Computed values

Compound, Space group, Functional, Energy of formation [eV/atom]
In2W3Ti2K, P4/nmm, r²SCAN+rVV10, -0.04